{"compound": "Si: silicon with 3 Si and 1 H added, in charge state +1, structure ba0671", "method": "PBEsol", "energy from the start [eV]": 3.35}